| compound | space group | case | method | remark | result |
|---|---|---|---|---|---|
| Ba₃Ti₄O₉ | #166 | - | GAM | - | electronic density of states near the Fermi level (within about 0.4 eV) 0.383 states/eV per atom; spin polarization around the Fermi energy 56.86 %; largest single-site spin moment (m_max) 0.806 μ_B |
| LaY₂O₄I | #123 | - | HSE06 | - | calculated bandgap energy 3.4 eV |
| Ga₅Al₂As₆Sb | #160 | neutral antimony self-interstitial, 42 atoms per supercell | HSE06 | - | calculated E_gap (HOMO-LUMO) 0.000 eV |
| low-pressure magnesium boron nitride | - | titanium on the magnesium site (3-fold site), substituted fraction x = 1/24 | r²SCAN+rVV10 | doubtful: the moment doesn't fit the electron count, so bands are partly filled on this k-mesh | net spin magnetic moment per cell 1.375 μ_B; largest single-site spin moment (m_max) 0.758 μ_B |
| YCdAl | #63 | - | BEEF-vdW | - | electronic density of states near the Fermi level (within about 0.4 eV) 0.614 states/eV per atom |
| Mg₄In₂AsPN₈ | #6 | - | vdW-DF-cx | - | energy of mixing ΔE_mix (reference states: Mg₂InPN₄ and Mg₂InAsN₄, both in space group Pmn21) 4.484 meV/atom |
| Gd₃GaO | #21 | - | PBEsol | - | electronic density of states near the Fermi level (within about 0.4 eV) 1.135 states/eV per atom; largest single-site spin moment (m_max) 6.907 μ_B |
| WB₂ (tungsten diboride) | #166 | - | r²SCAN+SOC | doubtful: it includes the strain energy of another functional's geometry | enthalpy of formation -0.3 eV atom⁻¹ |
| Ti₃IrRh₂ | #123 | manganese on the titanium site (next to 4 Ir, 4 Rh and 4 Ti), substituted fraction x = 1/12 | PBEsol | - | electronic density of states near the Fermi level (within about 0.4 eV) 0.956 states/eV per atom; spin polarization around the Fermi energy -4.47 %; net spin magnetic moment per cell 3.901 μ_B; largest single-site spin moment (m_max) 3.543 μ_B |
| NaLiS | #129 | lead on the sodium site, doped with 12.5% lead | MGGAC | - | net spin magnetic moment per cell 0.998 μ_B; largest single-site spin moment (m_max) 0.311 μ_B |
| InAl₂P₃ (010) | #9 | 17.8 Å slab | PBEsol | - | ionization potential 5.5 eV |
| ZrMoN₂ (010) | #62 | 7.6 Å slab | vdW-DF3-opt2 | - | E_vac − EF 4.0 eV |
| NaIn2BiI6 | R3 | neutral I vacancy (site 1 of 2), 30-atom cell | HSE06 | - | mean radial shift ⟨Δr⟩ of the defect's first neighbours (negative if inward) 0.063 Å; maximum displacement of a host atom from its unrelaxed position 0.357 Å |
| CsKNa2Te2 | P-3m1 | (10-10) surface, 9.3 Å film | PBEsol | - | surface energy γ 0.5 J/m² |
| Sr4Mg4GaSn3 | Pm | - | r2SCAN | - | average distance between Sn and its 9 nearest neighbours 3.263 Å; average distance between Ga and its 9 nearest neighbours 3.199 Å |
| Rb₄PbBr₆ | #167 | selenium on the bromine site, doped with 8.33% selenium | BLYP | - | net spin magnetic moment per cell 0.999 μ_B; largest single-site spin moment (m_max) 0.311 μ_B |